At the WC level, a neutral silver vacancy (V_Ag) in monoclinic Sr2AgGe2 (C2/m) (30-atom cell, from the pure elements) (remark: doubtful: it includes the strain energy of another functional's geometry) shows an E_form of 1.03 eV.
At the vdW-DF3-opt2 level, the (001) surface of Na2HgF4 (C2/m) (15.3 Å film) shows an E_vac − E_VBM of 6.73 eV.
According to PET-OMat-S+D3(BJ) (machine-learned potential), substitutional tin on the indium site (Sn_In) (site 2 of 3) in monoclinic InTe (indium monotelluride) (C2/m) (1 in 18) has a ΔE_sub of 0.49 eV.
According to MACE-MPA-0 (machine-learned potential), a (11-20)-oriented surface of hexagonal NbCoGe (P63mc) (6.0 Å film) has a γ_surf of 2.18 J m-2.
According to r2SCAN, substitutional carbon on the phosphorus site (C_P) (site 1 of 3) in monoclinic Ga6Al2N5P3 (Pm) (1 in 6) (remark: doubtful) has a ΔE_sub of 1.48 eV.
At the MS-PBEl level, substitutional sulfur on the selenium site (S_Se) in trigonal Sn3SeTe2 (P-3m1) (1 in 4) (remark: doubtful: the cells may differ in a second way, such as a distortion that only some of them made, so their differences needn't come from the stated change) shows a ΔE_sub of 0.12 eV.
According to r2SCAN, a neutral calcium vacancy (V_Ca) (3-fold site) in rhombohedral Ca2S (R-3m) (24-atom cell, Ca-rich) has an E_form of 1.69 eV.
At the HISS level, a (110)-oriented surface of tetragonal VN (vanadium nitride) (I41md) (7.5 Å film) shows a computed lowest direct bandgap of 1.352 eV.
According to HISS, a (100)-oriented surface of orthorhombic CdHg2SSe2 (Cmc21) (6.4 Å film) has an E_vac − E_VBM of 6.67 eV.
According to r2SCAN, a neutral P vacancy in BaCuPS4 (I-4) (28-atom cell, from the pure elements) has an E_form of 1.89 eV.
At the PBE0 level, a neutral silicon vacancy (V_Si) in C40 chromium disilicide (P6222) (27-atom cell) shows a computed energy gap between occupied and unoccupied states of 0.000 eV, a total magnetic moment per cell of 4 μB and a largest local spin magnetic moment μ_spin of 0.961 μB.
According to vdW-DF, a (110)-oriented surface of cubic ScIrCoIn (F-43m) (4.4 Å film) (remark: doubtful) has a DOS within ~0.2 eV of E_F of 1.086 states/eV per atom.
At the HSE06 level, substitutional lead on the aluminum site (Pb_Al) in monoclinic Pd3Ag2Al (C2/m) (1 in 6) shows a DOS within ~0.4 eV of E_F of 0.230 states/eV per atom.
At the r2SCAN+rVV10 level, neutral hydrogen in an interstitial position (H_i) in trigonal Y3PdIn2Al3 (P31m) (27-atom cell) shows a DOS within ~0.4 eV of E_F of 0.307 states/eV per atom.
According to LDA, rhombohedral PtAu3 (R-3m) has a DOS within ~0.2 eV of E_F of 0.376 states/eV per atom and a mean Fermi velocity ⟨v_F⟩ of 8.971 10⁵ m/s.
According to r2SCAN, Cd2Sn2PSb3 (C2) has a bulk modulus B_0 of 47 GPa.
According to r2SCAN+SOC, rhombohedral Nb7Ir6 (R-3m) has a DOS within ~0.4 eV of E_F of 0.807 states/eV per atom.
According to r2SCAN+D3(BJ), a neutral Hg vacancy in CdHg2S3 (C2) (24-atom cell, from the pure elements) has an E_form of 2.24 eV.
At the PBEsol level, neutral hydrogen in an interstitial position (H_i) in tetragonal Cs2CuMnCl6 (I4/mmm) (30-atom cell) shows a total magnetic moment per cell of 13 μB and a largest local spin magnetic moment μ_spin of 4.131 μB.
At the HSE06 level, a (11-20)-oriented surface of trigonal HfTa3C2As2 (P3m1) (8.3 Å film) shows a DOS within ~0.2 eV of E_F of 0.336 states/eV per atom.
At the WC level, substitutional magnesium on the aluminum site (Mg_Al) in γ-titanium aluminide (P4/mmm) (25% Mg) shows a DOS within ~0.4 eV of E_F of 0.971 states/eV per atom.
At the vdW-DF3-opt2 level, monoclinic Cs2KCdF6 (C2/m) shows a DOS within ~0.4 eV of E_F of 0.571 states/eV per atom.
At the r2SCAN level, a (10-11)-oriented surface of rhombohedral Ta3Nb4Co6 (R-3m) (8.4 Å film) (remark: doubtful: the cells may be in different spin or electronic states, so their differences needn't come from the stated change) shows a γ_surf of 3.06 J m-2.
According to r2SCAN, a neutral nitrogen vacancy (V_N) in cubic Cs2LiCoC6N6 (Fm-3m) (32-atom cell) has a total magnetic moment per cell of 1 μB and a largest local spin magnetic moment μ_spin of 0.525 μB.